First-principles data

Task: estimate the r2SCAN meta-GGA result for Mg diffusion along the coincidence interface of Cu(111) with O-terminated α-quartz SiO2(0001) (matched at 4:1 surface cells, rotated by 0°, SiO2 strained by 2.8% and 2.8%) (remark: this method missed its lab check; an idealized interface).
Answer: substitutional magnesium–copper vacancy pair energy relative to the most stable magnesium state there 0.00 eV and relative energy of the Mg interstitial or interstitialcy, referenced to the most stable Mg state there 0.42 eV